First-principles data

According to r2SCAN meta-GGA, the (0001) surface of La$_2$Rh$_3$Ir [R$\bar{3}$m, #166] (terminated by half a plane of Ir over La) has a surface formation energy of 1.68 J m⁻².
According to r2SCAN+rVV10, Nb2NiSe2S4 [C2/m] has a stacking period per layer in the parent crystal of 5.98 Å and a shortest interatomic distance between layers of 3.46 Å.
At the r2SCAN with HSE06 band edges level, the Cl$_{\mathrm{O}}$ defect in orthorhombic strontium hafnate [Pnma, #62] (4c site at fractional coordinates (0.48, 0.25, 0.57), growth optimized for forming this defect) shows a defect formation energy at the valence band maximum (q = +1) of -2.23 eV, a defect formation energy at the valence band maximum (q = 0) of 3.62 eV and a defect formation energy at the valence band maximum (q = -1) of 10.10 eV.
At the r2SCAN+rVV10 with HSE06 band edges level, the Zr$_{\mathrm{Sc}}$ defect in Sc$_3$GaTe$_6$ [Cmc2$_1$, #36] (Wyckoff 4a (0, 0.09, 0), at the chemical potential limit that most favors the defect) (remark: further charges may be stable) shows a defect formation energy at the valence band maximum (q = +1) of -0.38 eV and a defect formation energy at the valence band maximum (q = 0) of 0.64 eV.
According to HSE06 hybrid DFT, the Ti$_{\mathrm{Si}}$–H$_{\mathrm{i}}$ center in 4H-silicon carbide (remark: shallow levels aren't counted) has a highest thermodynamically stable charge state of 1 e and a q$_{min}$ (most negative stable charge) of -1 e.
At the r2SCAN meta-GGA level, the (110) surface of MgPd$_2$PtO$_6$ [Cmmm, #65] (terminated by O over O and MgPd) shows an E$_{vac}$ − E$_F$ of 7.80 eV.
At the r2SCAN meta-GGA level, the (100) surface of Li2Nd2Ge3 [Cmcm] (ending in Li2Nd2Ge3 over Li2Nd2Ge3) shows a surface formation energy of 1.30 J m⁻².
At the HSE06 hybrid DFT level, the (100) surface of NaBa4Sb3O12 [Im-3m] (ending in half a plane of Ba4O2 over O, from the bulk band edges) shows an IP of 5.05 eV.
At the r2SCAN with HSE06 band edges level, the N$_{\mathrm{O}}$ defect in Rb$_2$Cd(SeO$_3$)$_2$ [R$\bar{3}$m, #166] (defect formation energy minimized over growth conditions) shows a formation energy with the Fermi level at midgap of 3.72 eV.
According to r2SCAN meta-GGA, Mg on Zn's site next to a vacancy of In in InGaZnO4 [P2/m] (an ordered alloy) (remark: the host may rearrange around Mg_Zn–v_In(0); Mg_Zn–v_In(-2) can rearrange into a lower defect; Mg_Zn–v_In can rearrange into a lower defect) has a transition level ε(0/2-) measured from the VBM of 0.17 eV.
At the r2SCAN with HSE06 band edges level, the As$_{\mathrm{Ge}}$ defect in barium tetragermanate [P321, #150] (Wyckoff position 2d (1/3, 2/3, 0.1)) shows a no. of unpaired electrons for defect charge +1 of 0.00, a no. of unpaired electrons for defect charge 0 of 1 and a no. of unpaired electrons for defect charge -1 of 0.00.
According to r2SCAN+rVV10, the (100) surface of Ba$_5$Bi$_3$O [I4/mcm, #140] (terminated by 2 Ba over Bi) has a surface formation energy of 0.49 J m⁻².